Relaxed structures from a DFT study of these cases:
- the reaction Ni* + F* + HBr(g) → NiBr* + HF(g) at a top Ni atom (originally bonded to 5 F) on NiF2(110)
- the reaction NiBr* + F* → Ni vacancy + NiFBr(g) at a top Ni atom (originally bonded to 5 F) on NiF2(110)
- the reaction Ni* + 2 F* → Ni vacancy + NiF2(g) at a top Ni atom (originally bonded to 5 F) on NiF2(110)
- the reaction Ni* + 2 F* + HBr(g) → Ni vacancy + NiFBr(g) + HF(g) at a top Ni atom (originally bonded to 5 F) on NiF2(110)
- the vacancy left by removing a top Ni atom (originally bonded to 5 F) and 2 F on NiF2(110)
- the etch reaction NiF2(s) + HBr(g) → NiFBr(g) + HF(g) of bulk NiF2 (P42/mnm)
- a top Ni atom (originally bonded to 5 F) carrying 1 Br (the surface has 1 F fewer) on NiF2(110)

They can include metastable forms and reference structures, such as a clean host or a free molecule. Learned potentials proposed many of the starting structures, and made any amorphous part.

A slab (1 Br, 71 F and 36 Ni atoms), relaxed in r2SCAN+rVV10 with the first 30 atoms held:
108
Lattice="11.2599 0 0 -3.6543 10.6504 0 0 0 30" pbc="T T F"
F 0.008 0.012 6.001
F 8.783 1.787 6
F 6.296 3.562 6.001
F 3.811 5.337 6.001
F 1.325 7.111 6
F -1.161 8.887 6.001
F 2.423 0.765 7.205
Ni 10.013 0.883 7.187
F 6.344 1 7.158
F -0.063 2.54 7.206
Ni 7.528 2.658 7.186
F 3.859 2.776 7.16
F 8.711 4.315 7.204
Ni 5.042 4.434 7.188
F 1.372 4.551 7.16
F 6.225 6.09 7.204
Ni 2.556 6.208 7.188
F -1.113 6.326 7.159
F 3.739 7.865 7.205
Ni 0.071 7.983 7.187
F 7.661 8.101 7.16
F 1.253 9.64 7.204
Ni -2.415 9.759 7.188
F 5.175 9.876 7.16
Ni 4.384 0.884 7.308
Ni 1.899 2.659 7.31
Ni -0.588 4.435 7.309
Ni 8.187 6.209 7.308
Ni 5.702 7.985 7.309
Ni 3.214 9.76 7.309
F 6.264 3.518 8.55
F 7.583 10.618 8.55
F 8.751 1.743 8.551
F 3.779 5.297 8.556
F 1.297 7.075 8.573
F -1.188 8.843 8.555
F 4.431 0.942 9.245
F 1.945 2.729 9.246
F -0.538 4.504 9.248
F 8.238 6.276 9.245
F 5.741 8.047 9.246
F 3.257 9.818 9.247
F -0.464 1.983 10.446
F 8.314 3.756 10.445
Ni 0.022 0.036 10.521
Ni 5.652 0.028 10.535
F 2.023 0.205 10.451
Ni 3.167 1.803 10.528
Ni 8.798 1.809 10.525
Ni 0.679 3.58 10.535
Ni 6.314 3.583 10.521
Ni -1.806 5.354 10.534
Ni 3.825 5.36 10.531
F 5.825 5.53 10.451
Ni 6.966 7.131 10.528
F 3.334 7.307 10.484
Ni -1.144 8.909 10.531
Ni 4.48 8.906 10.536
F 0.857 9.075 10.484
F 6.795 1.631 10.593
F 4.31 3.406 10.6
F 1.821 5.184 10.621
F -0.66 6.955 10.621
Ni 1.34 7.133 10.572
F 8.112 8.733 10.6
F 5.625 10.508 10.593
F 4.376 0.873 11.816
F 1.884 2.629 11.811
F -0.606 4.41 11.821
F 8.165 6.186 11.81
F 5.694 7.973 11.816
F 3.207 9.749 11.825
F 0.081 0.146 12.493
F 8.867 1.907 12.5
F 6.402 3.672 12.493
F 3.904 5.461 12.503
F -1.074 9.017 12.504
F 1.404 7.224 12.588
Ni 1.956 2.728 13.745
F 1.46 4.622 13.711
Ni 8.233 6.286 13.745
F -1.075 6.432 13.713
Ni 4.44 0.962 13.752
F 6.407 1.078 13.783
F 3.924 2.855 13.76
Ni -0.514 4.536 13.759
Ni 5.125 4.496 13.847
Ni 5.757 8.063 13.752
F 7.715 8.188 13.76
Ni 3.265 9.828 13.762
Ni -2.382 9.858 13.847
F 5.228 9.961 13.784
Ni 10.066 0.975 13.868
Ni 7.599 2.737 13.867
Ni 2.65 6.253 13.919
Ni 0.083 8.086 13.919
F 2.482 0.849 13.971
F -0.002 2.642 13.984
F 8.787 4.406 13.983
F 6.286 6.173 13.971
F 3.807 7.937 13.97
F 1.3 9.728 13.97
F -0.002 0.022 15.048
F 6.312 3.553 15.046
F 8.782 1.79 15.059
F 3.865 5.288 15.059
F -1.224 8.923 15.06
Br 1.259 7.02 15.752

A slab (1 Br, 71 F and 36 Ni atoms), relaxed in r2SCAN+rVV10 with the first 30 atoms held:
108
Lattice="11.2599 0 0 -3.6543 10.6504 0 0 0 30" pbc="T T F"
F 0.008 0.012 6.001
F 8.783 1.787 6
F 6.296 3.562 6.001
F 3.811 5.337 6.001
F 1.325 7.111 6
F -1.161 8.887 6.001
F 2.423 0.765 7.205
Ni 10.013 0.883 7.187
F 6.344 1 7.158
F -0.063 2.54 7.206
Ni 7.528 2.658 7.186
F 3.859 2.776 7.16
F 8.711 4.315 7.204
Ni 5.042 4.434 7.188
F 1.372 4.551 7.16
F 6.225 6.09 7.204
Ni 2.556 6.208 7.188
F -1.113 6.326 7.159
F 3.739 7.865 7.205
Ni 0.071 7.983 7.187
F 7.661 8.101 7.16
F 1.253 9.64 7.204
Ni -2.415 9.759 7.188
F 5.175 9.876 7.16
Ni 4.384 0.884 7.308
Ni 1.899 2.659 7.31
Ni -0.588 4.435 7.309
Ni 8.187 6.209 7.308
Ni 5.702 7.985 7.309
Ni 3.214 9.76 7.309
F 3.769 5.279 8.548
F 1.284 7.055 8.548
F 8.747 1.735 8.563
F 6.26 3.504 8.552
F -1.202 8.832 8.552
F 7.576 10.614 8.564
F 4.44 0.982 9.243
F 8.262 6.292 9.243
F 5.766 8.079 9.242
F 3.284 9.853 9.242
F 1.95 2.752 9.255
F -0.517 4.513 9.255
F 2.02 0.222 10.424
F -0.454 1.994 10.443
F 8.328 3.758 10.424
F 5.838 5.537 10.394
F 3.347 7.316 10.4
F 0.857 9.094 10.393
Ni 5.654 0.041 10.517
Ni 0.03 0.052 10.545
Ni 3.163 1.819 10.538
Ni 8.813 1.821 10.545
Ni 6.327 3.596 10.523
Ni -1.792 5.357 10.538
Ni 3.841 5.374 10.515
Ni 6.977 7.136 10.517
Ni 1.35 7.153 10.515
Ni -1.138 8.927 10.523
Ni 4.487 8.913 10.528
F 6.81 1.641 10.643
F 4.318 3.419 10.634
Ni 0.689 3.593 10.56
F 1.834 5.198 10.627
F -0.654 6.969 10.634
F 8.115 8.749 10.642
F 5.634 10.52 10.643
F 4.349 0.83 11.797
F -0.625 4.386 11.85
F 8.148 6.158 11.797
F 5.667 7.921 11.799
F 3.167 9.706 11.798
F 1.865 2.609 11.85
F 0.126 0.23 12.538
F 8.951 1.971 12.539
F 6.467 3.771 12.491
F 3.981 5.551 12.477
F 1.473 7.342 12.478
F -1.02 9.116 12.491
F 1.492 4.718 13.507
F 6.405 1.112 13.625
F 4 2.886 13.604
F -1.055 6.494 13.603
F 7.746 8.194 13.625
F 5.233 9.958 13.564
Ni 4.456 0.974 13.724
Ni 8.249 6.306 13.724
Ni 5.779 8.081 13.728
Ni 3.281 9.865 13.728
Ni 2.059 2.826 13.784
Ni 5.136 4.548 13.837
Ni -0.481 4.639 13.784
Ni 2.644 6.331 13.821
Ni 0.149 8.109 13.837
Ni 10.027 0.902 13.927
Ni 7.597 2.751 13.855
Ni -2.35 9.854 13.855
F 2.519 0.888 14.036
F 8.795 4.446 14.036
F 6.304 6.211 14.053
F 3.828 7.988 14.054
F 1.342 9.753 14.053
F 8.577 1.56 15.043
F 6.283 3.538 15.028
F 3.764 5.27 15
F 1.278 7.046 14.999
F -1.18 8.865 15.027
F 7.465 10.394 15.043
Br 0.066 2.719 15.113

A slab (1 Br, 71 F and 36 Ni atoms), relaxed in r2SCAN+rVV10 with the first 30 atoms held:
108
Lattice="11.2599 0 0 -3.6543 10.6504 0 0 0 30" pbc="T T F"
F 0.008 0.012 6.001
F 8.783 1.787 6
F 6.296 3.562 6.001
F 3.811 5.337 6.001
F 1.325 7.111 6
F -1.161 8.887 6.001
F 2.423 0.765 7.205
Ni 10.013 0.883 7.187
F 6.344 1 7.158
F -0.063 2.54 7.206
Ni 7.528 2.658 7.186
F 3.859 2.776 7.16
F 8.711 4.315 7.204
Ni 5.042 4.434 7.188
F 1.372 4.551 7.16
F 6.225 6.09 7.204
Ni 2.556 6.208 7.188
F -1.113 6.326 7.159
F 3.739 7.865 7.205
Ni 0.071 7.983 7.187
F 7.661 8.101 7.16
F 1.253 9.64 7.204
Ni -2.415 9.759 7.188
F 5.175 9.876 7.16
Ni 4.384 0.884 7.308
Ni 1.899 2.659 7.31
Ni -0.588 4.435 7.309
Ni 8.187 6.209 7.308
Ni 5.702 7.985 7.309
Ni 3.214 9.76 7.309
F 8.77 1.758 8.538
F 6.279 3.536 8.548
F 3.788 5.309 8.549
F 1.303 7.083 8.547
F -1.185 8.863 8.542
F 7.594 10.637 8.57
F 4.386 0.885 9.248
F 8.203 6.238 9.248
F 1.883 2.671 9.259
F -0.57 4.427 9.257
F 5.723 8.014 9.253
F 3.235 9.785 9.252
Ni 0.003 -0.001 10.547
Ni 5.627 0.004 10.54
F 6.755 1.606 10.501
Ni 3.143 1.778 10.537
Ni 8.755 1.782 10.488
F 4.291 3.379 10.531
Ni 6.28 3.558 10.525
F 8.277 3.727 10.508
F 1.809 5.157 10.543
Ni -1.823 5.329 10.538
Ni 3.808 5.328 10.522
F 5.816 5.511 10.501
F -0.674 6.933 10.52
Ni 1.326 7.099 10.519
Ni 6.955 7.104 10.541
F 3.329 7.286 10.502
Ni -1.156 8.868 10.498
Ni 4.465 8.881 10.54
F 0.839 9.054 10.493
F 1.993 0.16 10.556
F -0.498 1.933 10.562
Ni 0.658 3.553 10.612
F 8.096 8.709 10.567
F 5.614 10.48 10.569
F 4.376 0.868 11.839
F 1.952 2.614 11.835
F -0.642 4.481 11.835
F 8.196 6.233 11.841
F 5.718 8.004 11.837
F 3.229 9.777 11.839
F 8.616 1.727 12.446
F 6.273 3.56 12.512
F 3.894 5.395 12.486
F 1.37 7.198 12.485
F -1.124 8.838 12.479
F 7.585 10.544 12.631
F -0.154 2.431 13.358
F 1.436 4.644 13.424
Ni 9.901 0.952 13.688
Ni 4.33 0.911 13.783
Ni 2.583 6.221 13.822
Ni 8.247 6.176 13.786
Ni 5.715 7.962 13.771
Ni -2.299 9.68 13.783
Ni 3.208 9.787 13.781
F 2.346 0.737 13.945
F 6.312 1.022 13.909
Ni 1.795 2.738 13.853
Ni 7.49 2.694 13.882
F 3.821 2.785 13.927
F 8.728 4.288 13.917
Ni -0.489 4.358 13.871
Ni 5.03 4.436 13.883
F 6.273 6.092 13.897
F -1.071 6.314 13.94
Ni 0.12 7.948 13.883
F 3.763 7.908 13.912
F 1.242 9.661 13.903
F 7.694 8.131 13.957
F 5.225 9.89 13.961
F 8.785 1.744 14.993
F 3.812 5.363 15.041
F 6.27 3.56 15.086
F 1.369 7.095 15.052
F -1.164 8.871 15.052
Br 0.635 3.415 15.943

A slab (1 Br, 71 F and 36 Ni atoms), relaxed in r2SCAN+rVV10 with the first 30 atoms held:
108
Lattice="11.2599 0 0 -3.6543 10.6504 0 0 0 30" pbc="T T F"
F 0.008 0.012 6.001
F 8.783 1.787 6
F 6.296 3.562 6.001
F 3.811 5.337 6.001
F 1.325 7.111 6
F -1.161 8.887 6.001
F 2.423 0.765 7.205
Ni 10.013 0.883 7.187
F 6.344 1 7.158
F -0.063 2.54 7.206
Ni 7.528 2.658 7.186
F 3.859 2.776 7.16
F 8.711 4.315 7.204
Ni 5.042 4.434 7.188
F 1.372 4.551 7.16
F 6.225 6.09 7.204
Ni 2.556 6.208 7.188
F -1.113 6.326 7.159
F 3.739 7.865 7.205
Ni 0.071 7.983 7.187
F 7.661 8.101 7.16
F 1.253 9.64 7.204
Ni -2.415 9.759 7.188
F 5.175 9.876 7.16
Ni 4.384 0.884 7.308
Ni 1.899 2.659 7.31
Ni -0.588 4.435 7.309
Ni 8.187 6.209 7.308
Ni 5.702 7.985 7.309
Ni 3.214 9.76 7.309
F 8.761 1.755 8.546
F 6.266 3.53 8.542
F 1.304 7.072 8.537
F -1.186 8.852 8.548
F 7.592 10.633 8.549
F 3.791 5.307 8.57
F 4.414 0.927 9.247
F 8.195 6.23 9.248
F 1.913 2.71 9.258
F -0.546 4.461 9.256
F 5.713 7.998 9.253
F 3.23 9.775 9.252
Ni 0.007 0.005 10.522
Ni 5.633 0.013 10.54
F 2.007 0.183 10.489
F 6.778 1.606 10.534
Ni 3.15 1.789 10.536
Ni 8.786 1.778 10.519
F -0.477 1.953 10.514
Ni 6.309 3.552 10.499
F 8.295 3.726 10.479
Ni -1.82 5.333 10.538
Ni 3.812 5.333 10.546
F 5.805 5.502 10.529
F -0.683 6.949 10.546
Ni 1.312 7.126 10.488
Ni 6.955 7.103 10.541
F 3.328 7.273 10.53
F 8.093 8.698 10.541
Ni -1.17 8.892 10.525
Ni 4.466 8.882 10.54
F 0.829 9.076 10.462
F 5.607 10.473 10.541
F 4.307 3.401 10.596
Ni 0.664 3.563 10.611
F 1.823 5.18 10.584
F 4.393 0.897 11.838
F 1.959 2.625 11.833
F -0.648 4.471 11.835
F 8.166 6.191 11.841
F 5.687 7.96 11.836
F 3.204 9.74 11.839
F 1.351 7.314 12.444
F 8.735 1.746 12.486
F 6.38 3.575 12.479
F -1.145 8.942 12.509
F 7.607 10.593 12.486
F 3.925 5.421 12.628
F 1.473 4.712 13.332
F -0.102 2.49 13.453
Ni 2.482 6.328 13.689
Ni 10.035 0.89 13.823
Ni 4.367 0.963 13.783
Ni 5.184 4.39 13.782
Ni 8.264 6.2 13.785
Ni 5.75 8.011 13.769
Ni 3.211 9.791 13.779
F 6.349 1.046 13.87
Ni 7.606 2.664 13.884
Ni 1.821 2.771 13.852
F 3.888 2.899 13.919
Ni -0.453 4.406 13.871
F -1.052 6.359 13.883
Ni 0.054 8.049 13.877
F 7.703 8.095 13.865
F 1.252 9.705 13.939
Ni -2.393 9.809 13.883
F 5.171 9.876 13.879
F 2.43 0.839 13.955
F 8.768 4.321 13.972
F 6.238 6.089 13.982
F 3.769 7.85 13.983
F 1.362 7.115 14.989
F 7.58 10.64 15.041
F 8.801 1.737 15.054
F 6.305 3.562 15.052
F -1.176 8.899 15.083
Br 0.833 3.682 15.942

A molecule (1 Br, 1 F and 1 Ni atoms, net moment 2 μB), relaxed in r2SCAN+rVV10:
3
pbc="F F F"
Ni -0.074 0.082 0.099
F -0.928 1.029 1.244
Br 1.001 -1.111 -1.343
